DFT-r2SCAN gives Sb₂Sc₃Se (#164) a density of 5.34 g/cm³, an energy above competing phases of 25 meV/atom, a cohesive energy of 4.63 eV/atom and a states at Fermi level of 0.33 per eV per atom.

DFT-PBEsol gives Cu₄Ti₃ (#139) a bulk modulus of 152 GPa.